## Pt (Fm-3m), -3% biaxial strain in the (001) plane
r²SCAN results
in-plane ρλ product: 3.632 10⁻¹⁶ Ω m²
product of resistivity and electron mean free path along the c direction: 3.722 10⁻¹⁶ Ω m²
strain energy per atom: 21.61 meV atom⁻¹
mean in-plane stress (negative in compression): -9.168 GPa

## α-Ti (P6_3/mmc, No. 194), at 1.5 GPa
r²SCAN results
in-plane ρλ product: 13.01 10⁻¹⁶ Ω m²
product of resistivity and electron mean free path along the c direction: 10.36 10⁻¹⁶ Ω m²

## Ag, +1.5% biaxial strain in the (001) plane, other dimensions held
LDA results
in-plane ρλ product: 8.330 10⁻¹⁶ Ω m²
product of resistivity and electron mean free path along the c direction: 8.374 10⁻¹⁶ Ω m²
strain energy per atom: 5.689 meV atom⁻¹
mean in-plane stress (negative in compression): 3.681 GPa

## trigonal InAg2Au (P3m1, No. 156)
GGA-PBEsol results
in-plane ρλ product: 12.57 10⁻¹⁶ Ω m²
product of resistivity and electron mean free path along the c direction: 13.10 10⁻¹⁶ Ω m²
Hill-averaged Poisson ratio: 0.389
longitudinal sound velocity vl (polycrystalline): 3.412 km/s
aggregate shear-wave velocity VS: 1.452 km/s
elastic Debye temperature θD: 186.1 K

## hexagonal Cu2TaHf (P-6m2, No. 187), on the lattice of TiTaCu2
r²SCAN results
in-plane ρλ product: 11.89 10⁻¹⁶ Ω m²
product of resistivity and electron mean free path along the c direction: 11.75 10⁻¹⁶ Ω m²

## Pd, -2% biaxial strain in the (001) plane
GGA-PBEsol results
in-plane ρλ product: 3.866 10⁻¹⁶ Ω m²
product of resistivity and electron mean free path along the c direction: 3.984 10⁻¹⁶ Ω m²
strain energy per atom: 6.488 meV atom⁻¹
mean in-plane stress (negative in compression): -3.661 GPa

## AlB2-type MgB2 (P6/mmm, No. 191)
GGA-PBEsol results
in-plane ρλ product: 8.312 10⁻¹⁶ Ω m²
product of resistivity and electron mean free path along the c direction: 10.64 10⁻¹⁶ Ω m²

## tetragonal Zn3Ni (P4/mmm, No. 123)
GGA-PBEsol results
in-plane ρλ product: 8.377 10⁻¹⁶ Ω m²
product of resistivity and electron mean free path along the c direction: 8.054 10⁻¹⁶ Ω m²

## CsCl-type AlRu, +1.6% biaxial strain in the (001) plane
GGA-PBEsol results
in-plane ρλ product: 5.695 10⁻¹⁶ Ω m²
product of resistivity and electron mean free path along the c direction: 5.376 10⁻¹⁶ Ω m²
mean in-plane stress (negative in compression): 5.087 GPa

## W, -3% biaxial strain in the (001) plane, other dimensions held
r²SCAN results
in-plane ρλ product: 7.707 10⁻¹⁶ Ω m²
product of resistivity and electron mean free path along the c direction: 7.976 10⁻¹⁶ Ω m²
strain energy per atom: 70.94 meV atom⁻¹
mean in-plane stress (negative in compression): -25.98 GPa

## β-Sn (I4_1/amd, No. 141), at 3 GPa
LDA results
in-plane ρλ product: 7.645 10⁻¹⁶ Ω m²
product of resistivity and electron mean free path along the c direction: 8.889 10⁻¹⁶ Ω m²

## SrMgSi (P-6m2), on the lattice of SrAlSi
GGA-PBEsol results
in-plane ρλ product: 31.24 10⁻¹⁶ Ω m²
product of resistivity and electron mean free path along the c direction: 54.83 10⁻¹⁶ Ω m²

## Ru2Ti3 (I4/mmm)
GGA-PBEsol results
in-plane ρλ product: 10.16 10⁻¹⁶ Ω m²
product of resistivity and electron mean free path along the c direction: 69.98 10⁻¹⁶ Ω m²
Hill-averaged Poisson ratio: 0.280
longitudinal sound velocity vl (polycrystalline): 6.532 km/s
aggregate shear-wave velocity VS: 3.609 km/s
elastic Debye temperature θD: 491.2 K

## hexagonal close-packed Ca, started as hcp
GGA-PBEsol results
in-plane ρλ product: 26.85 10⁻¹⁶ Ω m²
product of resistivity and electron mean free path along the c direction: 15.82 10⁻¹⁶ Ω m²
structural energy difference ΔE relative to the fcc phase: 1.93 meV atom⁻¹

## trigonal WHfN (P3m1, No. 156), on the lattice of HfWC
GGA-PBEsol results
in-plane ρλ product: 12.39 10⁻¹⁶ Ω m²
product of resistivity and electron mean free path along the c direction: 10.62 10⁻¹⁶ Ω m²

## trigonal Cu2AgRu (P3m1, No. 156)
r²SCAN results
in-plane ρλ product: 5.988 10⁻¹⁶ Ω m²
product of resistivity and electron mean free path along the c direction: 13.55 10⁻¹⁶ Ω m²

## rock-salt TiN (Fm-3m), +1.6% uniaxial strain along [111]
optB88-vdW results
in-plane ρλ product: 6.016 10⁻¹⁶ Ω m²
product of resistivity and electron mean free path along the c direction: 6.363 10⁻¹⁶ Ω m²
strain energy per atom: 2.867 meV atom⁻¹
uniaxial tensile stress (negative in compression): 6.373 GPa

## hcp Re (P6_3/mmc, No. 194), -2.4% biaxial strain in the (0001) plane
GGA-PBEsol results
in-plane ρλ product: 6.479 10⁻¹⁶ Ω m²
product of resistivity and electron mean free path along the c direction: 4.060 10⁻¹⁶ Ω m²
strain energy per atom: 45.96 meV atom⁻¹
mean in-plane stress (negative in compression): -21.86 GPa

## body-centered tetragonal In
AM05 results
in-plane ρλ product: 6.718 10⁻¹⁶ Ω m²
product of resistivity and electron mean free path along the c direction: 7.542 10⁻¹⁶ Ω m²

## gamma-TiAl (P4/mmm)
GGA-PBE results
in-plane ρλ product: 8.186 10⁻¹⁶ Ω m²
product of resistivity and electron mean free path along the c direction: 10.22 10⁻¹⁶ Ω m²

## cubic ZrN, -1% biaxial strain in the (001) plane
r²SCAN results
in-plane ρλ product: 6.530 10⁻¹⁶ Ω m²
product of resistivity and electron mean free path along the c direction: 6.704 10⁻¹⁶ Ω m²
strain energy per atom: 4.788 meV atom⁻¹
mean in-plane stress (negative in compression): -6.601 GPa

## tetragonal Nb2TaTi (P4mm, No. 99)
GGA-PBEsol results
in-plane ρλ product: 4.535 10⁻¹⁶ Ω m²
product of resistivity and electron mean free path along the c direction: 5.417 10⁻¹⁶ Ω m²

## B2 AlCo
GGA-PBEsol results
in-plane ρλ product: 17.15 10⁻¹⁶ Ω m²
product of resistivity and electron mean free path along the c direction: 17.06 10⁻¹⁶ Ω m²

## CV2 (P-3m1)
GGA-PBEsol results
in-plane ρλ product: 24.52 10⁻¹⁶ Ω m²
product of resistivity and electron mean free path along the c direction: 21.87 10⁻¹⁶ Ω m²

## cubic CdAg (Pm-3m, No. 221), -2.4% uniaxial strain along [111]
LDA results
in-plane ρλ product: 8.779 10⁻¹⁶ Ω m²
product of resistivity and electron mean free path along the c direction: 8.656 10⁻¹⁶ Ω m²
uniaxial tensile stress (negative in compression): -5.568 GPa

## rock-salt NbC (Fm-3m), +0.8% biaxial strain in the (111) plane
r²SCAN results
in-plane ρλ product: 7.271 10⁻¹⁶ Ω m²
product of resistivity and electron mean free path along the c direction: 7.070 10⁻¹⁶ Ω m²
strain energy per atom: 2.683 meV atom⁻¹
mean in-plane stress (negative in compression): 4.717 GPa

## hexagonal TaB2
GGA-PBEsol results
in-plane ρλ product: 5.866 10⁻¹⁶ Ω m²
product of resistivity and electron mean free path along the c direction: 5.668 10⁻¹⁶ Ω m²

## tetragonal InCuTi2 (I4/mmm, No. 139)
r²SCAN results
in-plane ρλ product: 5.734 10⁻¹⁶ Ω m²
product of resistivity and electron mean free path along the c direction: 12.41 10⁻¹⁶ Ω m²

## hexagonal IrAg3 (P-6m2, No. 187)
r²SCAN results
in-plane ρλ product: 7.067 10⁻¹⁶ Ω m²
product of resistivity and electron mean free path along the c direction: 16.85 10⁻¹⁶ Ω m²

## rhombohedral Hf2CB (R-3m, No. 166)
r²SCAN results
in-plane ρλ product: 8.711 10⁻¹⁶ Ω m²
product of resistivity and electron mean free path along the c direction: 17.43 10⁻¹⁶ Ω m²

## hexagonal Ga2Sr (P6/mmm, No. 191)
GGA-PBEsol results
in-plane ρλ product: 16.29 10⁻¹⁶ Ω m²
product of resistivity and electron mean free path along the c direction: 33.29 10⁻¹⁶ Ω m²

## δ-WC, +1% biaxial strain in the (0001) plane
GGA-PBEsol results
in-plane ρλ product: 22.07 10⁻¹⁶ Ω m²
product of resistivity and electron mean free path along the c direction: 30.20 10⁻¹⁶ Ω m²
strain energy per atom: 5.821 meV atom⁻¹
mean in-plane stress (negative in compression): 8.814 GPa